copper gallium disulfide in R-3m, Sn on the Ga site, 1-in-7 replacement; vdW-DF (remark: doubtful: it includes the strain energy of another functional's geometry); ΔE_sub 0.3 eV
Ge2SiN4 in Pm, C on the N site (site 4 of 8), 1-in-16 replacement; MACE-MPA-0 (machine-learned potential); ΔE_sub 2.6 eV
Hg4Se3Te in P3m1, In on the Hg site (site 1 of 4), 1-in-16 replacement; WC (remark: doubtful: it includes the strain energy of another functional's geometry); ΔE_sub -0.3 eV
BaCaTi2O6 in Amm2, N on the O site (3-fold site), 1-in-18 replacement; r2SCAN (remark: doubtful: it includes the strain energy of another functional's geometry); ΔE_sub 5.3 eV
TiReSi in P31m, Ag on the Re site, 1-in-9 replacement; PET-OMat-S (machine-learned potential); ΔE_sub 1.8 eV
cesium hexachlorotitanate in Fm-3m, O on the Cl site, 1-in-24 replacement; LDA (remark: doubtful: the cell isn't fully relaxed); ΔE_sub 1.2 eV
Cs2CdSe2O6 in R-3m, Zn on the Cd site, 1-in-4 replacement; PW91 (remark: doubtful: it includes the strain energy of another functional's geometry); ΔE_sub 0.0 eV
GeSi2N4 in Pm, In on the Ge site (site 1 of 2), 1-in-4 replacement; PET-OMat-S (machine-learned potential); ΔE_sub 2.9 eV